formula	case	functional	remark	result
TiO_ad → Ti_ad + O_ad on TiN (100) (N/Ti termination)	-	r2SCAN+rVV10//rev-vdW-DF2	this method puts whole depositions too far uphill	ΔE_r (each adsorbed species calculated separately) 2.25 eV
a Si dangling bond (backed by one Ge, one O and one Si) near the interface of HfO2/SiO2 on Si0.75Ge0.25(001) strained to Si	0.6 Å into the Si0.75Ge0.25 from interface 1, the upper (001) face of Si0.75Ge0.25 against SiO2, total charge -1, reaction: Si-H + H in a bond of the channel → bare Si + H2	r²SCAN	one path at one site in one model; the bonds that change differ from those named; only one step of a longer route, starting from an intermediate; the same calculation in HSE06 missed its lab check	activation energy of the forward reaction 1.12 eV; reverse activation energy 0.75 eV; energy of reaction (final minus initial state) 0.37 eV